- HfNiSi3 (space group Cmmm): r2SCAN partial DOS of Hf 5d states at EF per eV and Hf atom 0.34, partial DOS of Ni 3d states at EF per eV and Ni atom 0.11, partial DOS of Si 3p states at EF per eV and Si atom 0.099
- Al3Sc3Zn2 (space group Cmcm, no. 63): r2SCAN Drude plasma frequency 2.72 eV, Fermi-surface rms average of vF 3.24 ×10⁵ m/s, resistivity–mean free path product (ρλ) 23.1 ×10⁻¹⁶ Ω m², plasma frequency along the direction where it is lowest 2.59 eV, largest intraband plasma frequency 2.80 eV, resistivity–mean free path product along the best axis 22.1 ×10⁻¹⁶ Ω m²
- C8H11N7O5 (space group P-1): r²SCAN+rVV10 avg. Bader charge (C) 0.74 e, avg. Bader charge (H) 0.15 e, avg. Bader charge (O) -0.62 e, avg. Bader charge (N) -0.64 e
- RbCeTeSe (space group R3m): r²SCAN+rVV10 B/G 1.72, P-wave velocity VP 3.41 km/s, shear sound velocity 1.95 km/s, average speed of sound 2.17 km/s, Debye temperature (ΘD) 195 K, minimal lattice thermal conductivity (k_min) 0.37 W/(m K)